DFT results

(Al, Ta)-codoped t-ZrO₂ (P42/nmc) with dopants on 6.25% and 6.25% of cation sites, respectively, epitaxial constraint: polar phase (001), biaxial strain 0%, orientation of lowest energy for this phase, 1 SQS, Zr₂₈Al₂Ta₂O₆₄
functional: r2SCAN+rVV10
remark: this method missed its lab check; the tetragonal cell is distorted, and is tetragonal only on average
tr(ε^S)/3 (static, relative): 38.4
static κ normal to the film at fixed strain, in-plane fourfold axis: 47.6
smallest eigenvalue of the static ε_r tensor at zero strain change: 18.4
intermediate principal component of the static permittivity tensor (clamped): 44.7
ε_max^S (static, largest principal value): 52.2

vacancy-compensated Ba-doped Pca2₁ HfO₂, Ba on 3.12% of cation sites and vacancies on 1.56% of O sites, (001)-oriented film at +3% biaxial strain, single Hf₃₁BaO₆₃ special quasirandom structure
functional: r2SCAN+rVV10
remark: not checked against measurements
tr(ε^S)/3 (static, relative): 26.4
static relative permittivity ε_r along the film normal at constant strain: 28.3
average high-frequency dielectric constant ε_∞: 4.67
low-frequency dielectric constant along [100], the long axis, at constant strain: 20.9
ε_b at fixed strain (static): 30.0
low-frequency dielectric constant along [001], the polar axis, at constant strain: 28.3

(Y, Ta) co-doped monoclinic ZrO₂ (P21/c) with 3.12% Y and 3.12% Ta on the cation sites, zero stress, one Zr₃₀YTaO₆₄ special quasirandom structure (SQS)
functional: r2SCAN meta-GGA
tr(ε^S)/3 (static, relative): 20.3
smallest eigenvalue of the static ε_r tensor at zero strain change: 16.6
intermediate principal component of the static permittivity tensor (clamped): 21.2
ε_max^S (static, largest principal value): 23.0

titanium-doped tetragonal-phase HfO₂ (P42/nmc), doping level 6.25% of cation sites, epitaxial constraint: polar phase (001), biaxial strain 0%, orientation of lowest energy for this phase, 1 SQS, Hf₃₀Ti₂O₆₄
functional: DFT-LDA
remark: the same calculation in r2SCAN+rVV10 missed its lab check; the tetragonal cell is distorted, and is tetragonal only on average
tr(ε^S)/3 (static, relative): 31.2
static κ normal to the film at fixed strain, in-plane fourfold axis: 38.1
smallest eigenvalue of the static ε_r tensor at zero strain change: 19.5
intermediate principal component of the static permittivity tensor (clamped): 34.8
ε_max^S (static, largest principal value): 39.2

perovskite SrHfO₃:Ca (2 Ca_Sr per 8 f.u.), constant-strain, single-domain values at 0 K for one stress-free quasirandom P21/m structure, pseudocubic axes ordered a ≤ b ≤ c
functional: DFT (PBEsol)
remark: the same calculation in r2SCAN+rVV10 missed its lab check
mean static dielectric constant ε_0: 30.4
static k-value in the a direction: 33.7
static permittivity in the b direction: 30.8
static relative permittivity along the c axis: 26.7

vacancy-compensated Ga-doped Pca2₁ Hf₀.₅Zr₀.₅O₂, Ga on 6.25% of cation sites and vacancies on 1.56% of O sites, (111)-oriented film at -1% biaxial strain, single Hf₁₅Zr₁₅Ga₂O₆₃ special quasirandom structure
functional: DFT-LDA
remark: not checked against measurements
tr(ε^S)/3 (static, relative): 25.0
static relative permittivity ε_r along the film normal at constant strain: 26.6
average high-frequency dielectric constant ε_∞: 5.27
low-frequency dielectric constant along [100], the long axis, at constant strain: 20.0
ε_b at fixed strain (static): 25.2
low-frequency dielectric constant along [001], the polar axis, at constant strain: 29.8

vacancy-compensated Lu-doped Pca2₁ Hf₀.₅Zr₀.₅O₂, Lu on 18.8% of cation sites and vacancies on 4.69% of O sites, zero stress, one Hf₁₃Zr₁₃Lu₆O₆₁ special quasirandom structure (SQS)
functional: DFT-LDA
remark: the polar phase is strongly distorted
tr(ε^S)/3 (static, relative): 25.4
low-frequency dielectric constant along [100], the long axis, at constant strain: 21.2
ε_b at fixed strain (static): 24.9
low-frequency dielectric constant along [001], the polar axis, at constant strain: 30.2

polar orthorhombic ZrO₂ (space group Pca2_1) with 3.12% of the cations replaced by Ge and 3.12% by Ti, zero stress, one Zr₃₀GeTiO₆₄ special quasirandom structure (SQS)
functional: DFT (PBEsol)
tr(ε^S)/3 (static, relative): 28.8
low-frequency dielectric constant along [100], the long axis, at constant strain: 23.2
ε_b at fixed strain (static): 31.8
low-frequency dielectric constant along [001], the polar axis, at constant strain: 31.4

tetragonal (P42/nmc) ZrO2 with N on 3.12% of the anion sites and compensating vacancies on 1.56% of the O sites, clamped to the polar phase's (001) plane at +2% biaxial strain, in its own lowest orientation, Zr32O61N2 cell
functional: DFT-LDA
remark: the same calculation in r2SCAN+rVV10 missed its lab check; the tetragonal cell is distorted, and is tetragonal only on average
tr(ε^S)/3 (static, relative): 18.7
static κ normal to the film at fixed strain, in-plane fourfold axis: 20.2
smallest eigenvalue of the static ε_r tensor at zero strain change: 15.4
intermediate principal component of the static permittivity tensor (clamped): 20.0
ε_max^S (static, largest principal value): 20.7

Sr-doped monoclinic ZrO₂ (P21/c) with Sr on 3.12% of cation sites and charge-compensating vacancies on 1.56% of O sites, epitaxial constraint: polar phase (001), biaxial strain +1%, orientation of lowest energy for this phase, 1 SQS, Zr₃₁SrO₆₃
functional: DFT (PBEsol)
remark: not checked against measurements
tr(ε^S)/3 (static, relative): 21.5
static relative permittivity perpendicular to the film plane, strain held fixed, long axis along the normal and twofold axis lying in the plane: 17.8
average high-frequency dielectric constant ε_∞: 5.26
smallest eigenvalue of the static ε_r tensor at zero strain change: 17.6
intermediate principal component of the static permittivity tensor (clamped): 23.4
ε_max^S (static, largest principal value): 23.7

polar orthorhombic (Pca21) Hf0.5Zr0.5O2 with Mo on 12.5% of the cation sites and compensating vacancies on 6.25% of the cation sites, stress-free, one quasi-random Zr14Hf12Mo4O64 cell
functional: r2SCAN meta-GGA
remark: the polar phase is strongly distorted
tr(ε^S)/3 (static, relative): 28.6
low-frequency dielectric constant along [100], the long axis, at constant strain: 24.2
ε_b at fixed strain (static): 28.1
low-frequency dielectric constant along [001], the polar axis, at constant strain: 33.4

La-doped monoclinic ZrO₂ (P21/c) with La on 6.25% of cation sites and charge-compensating vacancies on 1.56% of O sites, epitaxial constraint: polar phase (111), biaxial strain +2%, orientation of lowest energy for this phase, 1 SQS, Zr₃₀La₂O₆₃
functional: r2SCAN meta-GGA
remark: not checked against measurements
tr(ε^S)/3 (static, relative): 22.5
static permittivity normal to the film at fixed strain, with its long axis at about 55° to the film's normal, its twofold axis at about 55° to the film's normal and the normal within its obtuse angle: 23.0
average high-frequency dielectric constant ε_∞: 4.96
smallest eigenvalue of the static ε_r tensor at zero strain change: 19.2
intermediate principal component of the static permittivity tensor (clamped): 23.5
ε_max^S (static, largest principal value): 24.9

polar orthorhombic (Pca21) HfO2 with Y on 6.25% of the cation sites and compensating vacancies on 1.56% of the O sites, (111) film at -2% biaxial strain, one quasi-random Hf30Y2O63 cell
functional: DFT-LDA
remark: not checked against measurements
tr(ε^S)/3 (static, relative): 20.4
static relative permittivity ε_r along the film normal at constant strain: 21.2
average high-frequency dielectric constant ε_∞: 5.10
low-frequency dielectric constant along [100], the long axis, at constant strain: 18.1
ε_b at fixed strain (static): 21.8
low-frequency dielectric constant along [001], the polar axis, at constant strain: 21.4

vacancy-compensated Ba-doped Pca2₁ ZrO₂, Ba on 3.12% of cation sites and vacancies on 1.56% of O sites, (111)-oriented film at +3% biaxial strain, single Zr₃₁BaO₆₃ special quasirandom structure
functional: r2SCAN+rVV10
remark: not checked against measurements
tr(ε^S)/3 (static, relative): 30.8
static relative permittivity ε_r along the film normal at constant strain: 29.5
average high-frequency dielectric constant ε_∞: 4.99
low-frequency dielectric constant along [100], the long axis, at constant strain: 23.3
ε_b at fixed strain (static): 31.8
low-frequency dielectric constant along [001], the polar axis, at constant strain: 37.2

tetragonal (P42/nmc) ZrO2 with N on 1.56% of the anion sites and F on 1.56% of the anion sites, stress-free, Zr32O62NF cell
functional: r2SCAN+rVV10
remark: this method missed its lab check
tr(ε^S)/3 (static, relative): 50.4
smallest eigenvalue of the static ε_r tensor at zero strain change: 18.6
intermediate principal component of the static permittivity tensor (clamped): 64.0
ε_max^S (static, largest principal value): 68.6

monoclinic (P21/c) ZrO₂ where Gd and Ce occupy 12.5% and 6.25% of the cation sites and compensating vacancies occupy 3.12% of the O sites, zero stress, one Zr₂₆Gd₄Ce₂O₆₂ special quasirandom structure (SQS)
functional: r2SCAN+rVV10
tr(ε^S)/3 (static, relative): 20.8
smallest eigenvalue of the static ε_r tensor at zero strain change: 18.5
intermediate principal component of the static permittivity tensor (clamped): 20.6
ε_max^S (static, largest principal value): 23.2